Computed values

| Compound | Space group | System | Theory | Remark | Result |
|---|---|---|---|---|---|
| Pb2SSe | Pm | P substituting for S (site 1 of 3), 1 in 12 | GGA-PBEsol | - | theoretical gap between filled and empty levels 0.000 eV |
| disilicon dinitride oxide | Cmc2₁ | platinum dopant on a silicon site, substitution level 1/16 | HISS | - | theoretical gap between filled and empty levels 2.715 eV |
| Ga5Al3As4Sb4 | Cm | Bi substituting for Sb (site 1 of 4), 1 in 8 | DFT-LDA | - | theoretical gap between filled and empty levels 0.022 eV |
| AsOF | P2₁ | neutral hydrogen interstitial, 36-atom host supercell | DSH | - | theoretical gap between filled and empty levels 4.278 eV; net spin moment of the cell 1 μB; largest spin moment on one atom 0.232 μB |
| KNaMg₂Bi₂ | P4mm | germanium dopant on a bismuth site (site 1 of 2), substitution level 1/8 | AM05 | - | theoretical gap between filled and empty levels 0.000 eV |
| In₄Ga₃AlSb₈ | Cm | tin dopant on a gallium site (site 2 of 3), substitution level 1/6 | r²SCAN+rVV10 | - | theoretical gap between filled and empty levels 0.000 eV |
| Hg₂SeTe | P3m1 | bromine dopant on a tellurium site (site 1 of 3), substitution level 1/9 | N12 | - | theoretical gap between filled and empty levels 0.000 eV |
| kesterite CZTSe | - | gallium dopant on a tin site, substitution level 1/4 | HSE | - | theoretical gap between filled and empty levels 0.000 eV |
| alpha-cristobalite germanium dioxide | - | rhodium dopant on a germanium site, substitution level 1/8 | DD-PBE0 | - | theoretical gap between filled and empty levels 4.151 eV; net spin moment of the cell 1 μB; largest spin moment on one atom 0.678 μB |
| SnGe₆Si₉ | Pm | lead dopant on a silicon site (site 1 of 9), substitution level 1/18 | MS-B86bl | - | theoretical gap between filled and empty levels 0.162 eV |
| HfPt₂Se₃Te₃ | Cm | - | optB88-vdW | - | theoretical gap between filled and empty levels 0.000 eV |
| HfSn4S2Se8 | P3m1 | Fe substituting for Sn (site 2 of 4), 1 in 12 | r²SCAN | doubtful: the run may have ended in a false, metastable or unconverged electronic or spin state | theoretical gap between filled and empty levels 0.000 eV |